Simulation summary

Compound; Space group; Functional; Result
CaRhGeSi2; I4mm; PET-OMat-S (machine-learned potential); "stiffness matrix element C44 38.12 GPa; Poisson's ratio νH in the Hill approximation 0.376"
MgCaAuAg; F-43m; HISS; "stiffness matrix element C44 11.97 GPa; Poisson's ratio νH in the Hill approximation 0.387; longitudinal sound speed in the polycrystalline material 3.177 km s⁻¹; shear sound speed (polycrystalline) 1.365 km s⁻¹; elastic Debye temperature θD 164.6 K"
CuScSe2; P-3m1; PBEsol; "stiffness matrix element C44 30.76 GPa; Poisson's ratio νH in the Hill approximation 0.322; longitudinal sound speed in the polycrystalline material 4.755 km s⁻¹; shear sound speed (polycrystalline) 2.437 km s⁻¹; elastic Debye temperature θD 307.2 K"
GaLa2Te; P4/mmm; PET-OMat-S (machine-learned potential); "stiffness matrix element C44 11.12 GPa; Poisson's ratio νH in the Hill approximation 0.364"